Calculated properties

gaseous SiCl2(OSiH3), name: dichloro(siloxo)silicon | ωB97M-V//ωB97X-D3(BJ) | Si(3p) character of the attached electron's orbital at the anion's equilibrium geometry 34 % | Si(3s) character of the attached electron's orbital at the anion's equilibrium geometry 32 % | Cl(3p) character of the attached electron's orbital at the anion's equilibrium geometry 27 % | root-mean-square (RMS) radius of the orbital occupied by the extra electron in the geometry-optimized anion 1.9 angstrom
SrZrO3 with the perovskite structure, coherent (110) layer, biaxial misfit strain u_m = +2%, Pnma phase | HSE06 on r2SCAN+rVV10 geometries (remark: not checked against measurements) | calculated band gap 5.19 eV
monoclinic HfO2 (P21/c), interstitial Co, in its lowest form at each charge | DFT (r2SCAN) (remark: not checked against measurements) | (3+/2+) thermodynamic transition level above the valence band edge 0.57 eV | shift per unit pressure of the (+3/+2) defect level measured from the valence band edge, E_T − E_V -7 meV/GPa | pressure coefficient of the depth of the (+3/+2) charge transition level below the conduction band edge 13 meV/GPa
MoOF4 + Al → MoOF3 + AlF reaction with all species adsorbed on Mo(110) | rev-vdW-DF2 | r(Mo···F) of the scissile bond in the transition structure 2.13 angstrom | length of the forming F-Al bond in the transition state 2.35 angstrom | ν‡ (magnitude of the imaginary frequency, fixed slab) 100 cm⁻¹ | net Bader charge of the adsorbate at the transition state -1.46 e | ZPE correction to the forward barrier -0.02 eV
splitting of chemisorbed Al(C2H5)3F into adsorbed Al(C2H5)3 and a fluorine adatom on Al-terminated Al3Ta(110) | RPBE//rev-vdW-DF2 (remark: this method puts whole depositions too far uphill) | reaction energy with each species adsorbed separately 0.45 eV
reaction Ru(dmbd)(CO)3* → Ru(dmbd)(CO)2* + CO* on Ru(0001), dmbd: 2,3-dimethylbutadiene | harmonic transition-state theory on optB88-vdW//rev-vdW-DF2 (remark: the same calculation in rev-vdW-DF2 missed its lab check on barriers) | log10 of the reverse rate constant in s⁻¹ at 300 °C, per site at unit coverages 5.7 | log10 of the reactive uptake coefficient per gas-surface collision at T = 300 °C 0.0
freestanding anatase (I41/amd) TiO2 (001) slab with 6 cation layers, (2×2) surface cell, 2 extra O in peroxide form per face per 57 Å² | PBEsol on r2SCAN+rVV10 geometries (remark: not checked against measurements; these methods wrongly put other TiO2 phases below rutile) | total energy minus the energies of bulk rutile (P42/mnm) and isolated O2 at 0 K 242.6 meV per cation | E_rel of the parent bulk (ref. bulk rutile, P42/mnm) -63.4 meV per cation
NiCl2 + H2 → NiH2Cl2 (gas phase, oxidative addition) | ωB97X-D3(BJ) (remark: a species has a lower, rearranged form; a species is a high-lying quintet, not what would really form) | Hirshfeld charge on Ni in the product 0.24 e
borophosphosilicate glass with three B and two P to 14 Si (modelled as Si28B6P4O75), reaction P=O + NH3 → P(NH2)-OH of one molecule with one P=O bond, at one 1.45 Å bond picked as typical, with the attacked P bonded to O at 1.45, O at 1.57, O at 1.57 and O at 1.60 Å, and the double bond's O to 1 P, at the transition state | r2SCAN+rVV10 (remark: the glass is a bond-switching model) | Bader atomic charge Q of the attacked phosphorus centre 3.69 e | Bader atomic charge of O in the double bond -1.39 e | atoms-in-molecules (AIM) net charge of the molecule's nitrogen -1.47 e | Bader charge on the transferred H atom 0.57 e
O-deficient antipolar orthorhombic (Pbca) Hf0.25Zr0.75O2 with 6.25% of the O sites vacant, uncompensated, relaxed lattice parameters and positions (zero stress), one Zr24Hf8O60 SQS, no configurational averaging | DFT (LDA) (remark: not checked against measurements) | energy difference from the polar Pca2_1 phase, E − E(Pca2_1) -16.3 meV per formula unit
one In atom on free-standing pristine monolayer 1T-HfS2 | rev-vdW-DF2 on r2SCAN+rVV10 geometries (remark: not checked against measurements; may not be converged) | ΔE‡ for passage through the sheet, relative to the landing site 5.45 eV
amorphous In-Ga-Zn oxide (In:Ga:Zn = 10:1:1), O atom (bonded to 4 In; 2.90 Å from the defect) at interstitial H (charge -1; as a hydroxyl; nearest metals In at 2.5 Å, In at 2.8 Å, In at 2.8 Å, Ga at 2.8 Å and Zn at 2.9 Å) | DFT (r2SCAN) (remark: not checked against measurements; a learned potential made the glass; it may ionize in a larger cell; metals trap two of the electrons, and in HSE06 such forms are almost never as stable as charge +1; includes a lasting rearrangement of the glass; without the cell's charged background, about 0.2 eV higher per unit of positive charge; with the core hole its sign may differ) | ΔE_B(O 1s, initial state) with respect to the pristine-film O average -0.28 eV | initial-state O 1s core-level binding energy shift relative to the same atom in the defect-free structure -0.27 eV
reaction O2* → 2 O* on Ni-terminated δ-Ni2Si(100) (axes b < a < c) | RPBE//rev-vdW-DF2 (remark: it probably has a faster way to split) | E_a from the adsorbed reactant 0.11 eV | apparent activation barrier, referenced to the gas-phase reactant -1.04 eV
reaction Te(CF3)2(g) + e⁻ → Te(CF3)⁺(g) + CF3(g) + 2e⁻ | PBE0-D3(BJ)//ωB97X-D3(BJ) (remark: not checked against measurements) | minimum energy thermochemically required for the reaction at 0 K 11.25 eV
wurtzite CdS (P63mc, No. 186), Co incorporated on the Cd sublattice, using elemental reference phases for the atomic chemical potentials | r2SCAN+rVV10 with HSE06 band edges (remark: not checked against measurements) | formation energy ΔE_f with the Fermi level at the center of the bandgap 0.81 eV | most stable charge state with the Fermi level at midgap 0.00 e
two-atom system of uncharged Nb and Pd in free space, lowest electronic state identified | scalar-relativistic r2SCAN | excitation energy from the lowest to the next electron configuration found at 0.9 Å 0.68 eV | excitation energy from the lowest to the next electron configuration found at 1 Å 0.16 eV | excitation energy from the lowest to the next electron configuration found at 1.1 Å 0.03 eV | excitation energy from the lowest to the next electron configuration found at 1.2 Å 0.03 eV | excitation energy from the lowest to the next electron configuration found at 1.3 Å 0.26 eV | excitation energy from the lowest to the next electron configuration found at 1.4 Å 0.47 eV